HSE06 gives oxygen-vacancy–nitrogen complex near the interface of an amorphous Al₂O₃ film on amorphous InGaZnO₄ (depth in a-InGaZnO₄ = 2.4 Å, relative to interface 1) (remark: one site in one model; one charge is only metastable; the glass itself may hold the carrier; the defect moves or rebonds away from this site; includes a wider rearrangement of the stack; its depth differs with its charge; this method missed its lab check) a thermodynamic transition level ε(+4/+3) relative to the valence band maximum of amorphous InGaZnO₄ of 3.43 eV.

HISS gives O-site N near the a-SiO₂/a-InGaZnO₄ interface (depth in a-InGaZnO₄ = 1.3 Å, relative to interface 1) (remark: one site in one model; one charge is only metastable; the glass itself may hold the carrier; includes a wider rearrangement of the stack; a lower state of another sort isn't counted; an unsure charge correction; its depth differs with its charge; the same calculation in HSE06 missed its lab check) a thermodynamic transition level ε(+6/+5) relative to the valence band maximum of amorphous InGaZnO₄ of -0.12 eV.

TASK gives an O vacancy with added S near the interface of amorphous HfO2 on amorphous InGaZnO4 (0.0 Å into the amorphous HfO2 from interface 1) (remark: one site in one model; a metastable level in HSE06; the glass itself may hold the carrier; the passivant doesn't stay bonded at the defect; includes a wider rearrangement of the stack; the same calculation in HSE06 missed its lab check) a thermodynamic transition level ε(+5/+4) relative to the valence band maximum of amorphous InGaZnO₄ of 0.75 eV.